Computed values

Within r2SCAN+rVV10, a Pca2_1 HfO2 (101) slab in vacuum (8 cation layers) (polar axis along c, 3 H2O adsorbed on each surface per 36 Å² cell) (remark: not checked against measurements; it may have no barrier to the lower form; sensitive to the arrangement of H; only metastable; the k-mesh can miss a band edge) is found to have an ionization potential of the positively poled surface of 3.42 eV, an ionization energy of the negative polar surface of 6.52 eV, an electron affinity of the positive polar surface of 0.69 eV, an E_vac − E_CBM at the negative polar face of 3.79 eV and a calculated VBM–CBM gap (counting any surface states) of 2.73 eV. Within one-shot HSE06 on r2SCAN+rVV10 orbitals and geometries, a Pca2_1 ZrO2 (111) slab in vacuum (5 cation layers) (polar axis along c, 1 H2O adsorbed on each surface per 46 Å² cell) (remark: not checked against measurements; it may have no barrier to the lower form; sensitive to the arrangement of H; only metastable; the k-mesh can miss a band edge) is found to have an ionization potential of the positively poled surface of 6.44 eV, an ionization energy of the negative polar surface of 7.99 eV, an electron affinity of the positive polar surface of 1.90 eV, an E_vac − E_CBM at the negative polar face of 3.44 eV and a calculated VBM–CBM gap (counting any surface states) of 4.55 eV. Within r2SCAN+rVV10, a slab model of the monoclinic Hf0.5Zr0.5O2 (001) surface (P21/c, free-standing, 4 cation layers) (alternately stacked hafnium and zirconium planes, uncoated) (remark: not checked against measurements; the k-mesh can miss a band edge) is found to have an ionization energy of the surface with the higher vacuum level of 7.35 eV, a depth of the valence band maximum below the lower of the two surface vacuum levels of 7.31 eV, an electron affinity Eea of the termination with the higher vacuum energy of 3.38 eV, an electron affinity (EA) on the lower-vacuum-level side of 3.33 eV and a calculated VBM–CBM gap (counting any surface states) of 3.98 eV.